ScSbS2 (#15) by DFT-LDA → density of states within about 0.4 eV of the Fermi level 0.188 states/eV per atom
LaCo2Zn5 (#71), neutral native zinc interstitial, 32-atom simulation cell by DFT (PBEsol) → density of states within about 0.4 eV of the Fermi level 0.636 states/eV per atom
(010) Pd5Au surface (#12), 12.4 Å thick layer by r2SCAN+SOC (remark: doubtful: it includes the strain energy of another functional's geometry) → surface energy 1.8 J/m2
Cs3Rb2AuBiSb (#160) by DD-PBE0 → theoretical band gap 1.2 eV
TiSnS4 (#156), neutral tin vacancy (site 1 of 2), 36-atom simulation cell by r2SCAN0 (remark: doubtful: a hybrid seldom loses a moment, so this one has probably kept a false state from its start) → theoretical widest gap near the Fermi level 0.219 eV, theoretical gap between filled and empty levels 0.000 eV, net spin moment of the cell 0.000 μB, largest spin moment on one atom 0.000 μB
Nb10Mo (C2/m), (001) surface, 18.5 Å film by r2SCAN meta-GGA → surface energy 2.5 J/m2
face-centered cubic Ru by r2SCAN+rVV10 → density of states within about 0.4 eV of the Fermi level 1.002 states/eV per atom
(100) AgCu9 surface (#12), 16.2 Å thick layer by DFT (PBEsol) → surface energy 1.9 J/m2
Cu2Ga4S6IBr (#1) by DFT (PBEsol) (remark: doubtful: it relaxed to a cell whose proportions differ from the given one's by over 8%) → mean electron effective mass 0.20 m_e
(100) Cs2CdAsH surface (#11), 21.7 Å thick layer by HLE17 → electron affinity 1.0 eV
In2SnTe (#122), substitutional bismuth impurity at the tin site, 1 out of 8 by HSE06 hybrid DFT → theoretical gap between filled and empty levels 0.000 eV
(110) CoPtZn2 surface (#225), 4.2 Å thick layer by LDA+SOC → density of states within about 0.2 eV of the Fermi level 1.406 states/eV per atom, largest spin moment on one atom 1.205 μB, largest orbital moment on one atom, in size 0.152 μB